crystal & space group & functional & density [g/cm³] & energy above competing phases [meV/atom] & cohesive energy [eV/atom] & states at Fermi level [per eV per atom] \\
\hline
K$_3$F$_2$ & P-3m1 & r²SCAN+rVV10 & 1.99 & 66 & 3.22 & 0.13 \\